Calculated properties

HSE06 predicts that fluorine at an interstitial site in cubic yttria (Ia-3, cubic) (remark: the guest may have taken a host atom's site) has a d_NN(F–Y) at q = +1 of 2.31 angstrom.